One impact of a neutral 50 eV Ne atom on bare Si(100) p(2x2) slab with tilted dimers (incident along the normal, on a line that passes 1.79 Å from Si at the top and 0.84 Å from Si 1.4 Å below the top, slab at 0 K, at the moment of the greatest force on the projectile) was studied in RPBE on r²SCAN geometries (remark: not checked against measurements; one trajectory, not a mean), where its potential energy relative to the slab at rest and the projectile at infinity equals 15.32 eV.
One impact of a neutral 25 eV Ar atom on hydroxylated monoclinic HfO2(001), with 7.6 bridging OH per nm², after adding 7.6 HF per nm² (incident along the normal, aimed at a point 0.1 Å from the highest Hf atom, on a line that passes 0.70 Å from F at the top and 1.99 Å from H at the top, slab at 0 K, at the moment of the greatest force on the projectile) was studied in r²SCAN+rVV10 on r²SCAN geometries (remark: not checked against measurements; one trajectory, not a mean), where its potential energy relative to the slab at rest and the projectile at infinity equals 7.36 eV.